DFT results

r²SCAN run on Mn₅B₂Ge (Fmmm, no. 69), O_B defect, site fraction 1/8 finished: unit cell dimension a = 7.964 Å, lattice parameter b = 8.225 Å, lattice constant c = 10.68 Å, mean distance between the dopant and its 9 nearest neighbours = 2.354 Å, relative change in volume per atom = 2.011 %
PBEsol run on CaRuCoAs₂ (I-4m2, no. 119) finished: unit cell dimension a = 3.963 Å, lattice constant c = 10.74 Å, D_calc = 6.889 g/cm^3, average nearest-neighbor distance = 2.516 Å, shortest interatomic contact = 2.361 Å
r²SCAN run on RhCu₂Al₃ (P4/mmm, no. 123), Ge_Al defect (next to 6 Al, 4 Cu and 4 Rh), site fraction 1/12 finished: unit cell dimension a = 3.033 Å, lattice constant c = 8.568 Å, mean distance between the dopant and its 14 nearest neighbours = 2.760 Å, relative change in volume per atom = 0.642 %
HSE06 run on Ba₂SrCaSe₃S (P1, no. 1) finished: unit cell dimension a = 8.926 Å, lattice parameter b = 8.927 Å, lattice constant c = 8.942 Å, D_calc = 4.421 g/cm^3, average nearest-neighbor distance = 3.088 Å, mean interatomic distance between strontium and its 6 nearest neighbouring atoms = 3.106 Å